Compound, Case, Functional, Remark, Barrier to the t-phase [meV per formula unit]
polar Pca2₁ phase of HfO2 with 18.8 cat.% Nd and compensating vacancies on 4.69% of O sites, "0 GPa, one Hf26Nd6O61 quasirandom supercell, spatially uniform +P to −P switching, tetragonal pathway", r2SCAN+rVV10, not checked against measurements; the polar phase is strongly distorted; the tetragonal structure is distorted; the reversed state isn't stable, 34.9
"polar orthorhombic (Pca2_1) HfO2, Al on 6.25% of cation sites, Y on 6.25% of cation sites, compensating O vacancies on 3.12% of O sites", "0 GPa, one Hf28Al2Y2O62 quasirandom supercell, spatially uniform +P to −P switching, tetragonal pathway", HSE06 on r2SCAN+rVV10 geometries, not checked against measurements; the polar phase is strongly distorted; the tetragonal structure is distorted; the reversed state isn't stable, 11.3